Simulation summary

According to r2SCAN+rVV10, F-43m ZnTe(110) with a P4/nmm PbBrF(001) overlayer has a work of separation (WoS) of 0.247 J m-2, a smallest cross-interface atomic separation of 2.83 Å and an interfacial dipole of 0.100 eV.
At the r2SCAN+rVV10 level, P6_3/m Si3N4(10-10) with a Fm-3m NaCl(110) overlayer, lattice match 2 shows a work of separation (WoS) of 0.928 J m-2, a smallest cross-interface atomic separation of 2.17 Å and an interfacial dipole of -1.07 eV.
According to r2SCAN+rVV10, F-43m Li2AgSb(110) with a F-43m BeTe(110) overlayer has a work of separation (WoS) of 0.341 J m-2, a smallest cross-interface atomic separation of 2.36 Å and an interfacial dipole of 0.179 eV.
At the r2SCAN+rVV10 level, R-3m NaYS2(10-14) with a P4/nmm LaOCl(001) overlayer shows a work of separation (WoS) of 0.644 J m-2, a smallest cross-interface atomic separation of 2.68 Å and an interfacial dipole of 0.430 eV.